DFT results

formula & symmetry & case & theory & result \\
\hline
ordered GeSe₀.₅Te₀.₅ & Pmc2₁ & 2D sheet, layer number N = 1 & r²SCAN+rVV10 & mean distance to the nearest neighbour 2.591 Å; height between the outermost atoms 2.707 Å; lattice constant a 4.021 Å; lattice constant b 4.452 Å \\
(100) CuAg surface & P4/nmm & 5.7 Å thick layer & EAM (force field) & surface energy 1.2 J/m2 \\